Task: estimate the r2SCAN+rVV10 result for trifluoroacetylacetone (enol) adsorbed on Ru(0001), with a quarter layer of O in hcp hollows (2×2) (molecularly adsorbed at 0.99 per nm²).
Answer: min. d(C–Ru), adsorbate C to surface Ru 2.11 Å and min. d(O–Ru), adsorbate O to surface Ru 2.12 Å